DFT results

L11 PtCu; r2SCAN meta-GGA; shear modulus G: 82 GPa; Young's modulus of elasticity: 219 GPa
TiTa3 [C2/m, no. 12]; r2SCAN meta-GGA; shear modulus G: 46 GPa; Young's modulus of elasticity: 128 GPa
Pt5SbSe3 [Pc, no. 7]; r2SCAN meta-GGA; shear modulus G: 45 GPa; Young's modulus of elasticity: 122 GPa
Sc2PdSi3 [P6_3/mmc, no. 194]; r2SCAN meta-GGA; shear modulus G: 65 GPa; Young's modulus of elasticity: 165 GPa
4H-SnSe2; r²SCAN+rVV10; shear modulus G: 20 GPa; Young's modulus of elasticity: 50 GPa
PdHgAs [I4/mmm, no. 139]; DFT (PBEsol); shear modulus G: 22 GPa; Young's modulus of elasticity: 62 GPa
osarsite (OsAsS); r²SCAN+rVV10; shear modulus G: 121 GPa; Young's modulus of elasticity: 295 GPa
BeAl2Se4 [P-42m]; r²SCAN+rVV10; shear modulus G: 37 GPa; Young's modulus of elasticity: 91 GPa
ScHfPS2 [P3m1, no. 156]; r2SCAN meta-GGA; shear modulus G: 18 GPa; Young's modulus of elasticity: 46 GPa
TlSbTe2 [R-3m, no. 166]; r²SCAN+rVV10; shear modulus G: 22 GPa; Young's modulus of elasticity: 54 GPa
FeTi6SbO16 [P2]; r²SCAN+U; shear modulus G: 100 GPa; Young's modulus of elasticity: 260 GPa
Hf6CN5 [C2/m, no. 12]; r2SCAN meta-GGA; shear modulus G: 177 GPa; Young's modulus of elasticity: 436 GPa
BaSe2 [C2/c]; r²SCAN+rVV10; shear modulus G: 12 GPa; Young's modulus of elasticity: 32 GPa
LiCu3Re6Te3S8 [R-3c, no. 167]; r2SCAN meta-GGA; shear modulus G: 21 GPa; Young's modulus of elasticity: 55 GPa
pyrite-type MnTe2 [Pa-3, no. 205]; r²SCAN+rVV10; shear modulus G: 29 GPa; Young's modulus of elasticity: 71 GPa
GeMoO4 [C2/m, no. 12]; r2SCAN meta-GGA; shear modulus G: 126 GPa; Young's modulus of elasticity: 326 GPa